{"compound": "SnPt3Se8", "space_group": "C2/m", "system": "biaxially strained by +2% in the (100) plane, cell otherwise fixed", "method": "PBE+D3(BJ)", "⟨dNN⟩ [Å]": 2.567, "shortest Se nearest-neighbour distance [Å]": 2.546, "longest Se bond length in the first coordination shell [Å]": 2.744}
{"compound": "Mo3ReS8", "space_group": "Pmm2", "system": "+1.5% [010] uniaxial strain, lateral dimensions fixed", "method": "PBE+D3(BJ)", "⟨dNN⟩ [Å]": 2.394, "shortest Mo nearest-neighbour distance [Å]": 2.398, "longest Mo bond length in the first coordination shell [Å]": 2.440}